First-principles data

ωB97M-V//ωB97X-D3(BJ) gives gaseous SeH(OtBu) (name: (tert-butoxo)hydridoselenium) a O 2p share of the extra electron's orbital in the relaxed anion of 62 %, a Se 4p share of the extra electron's orbital in the relaxed anion of 25 %, a C 2p share of the extra electron's orbital in the relaxed anion of 7 % and a root-mean-square radius of the extra electron's orbital in the relaxed anion of 1.9 Å.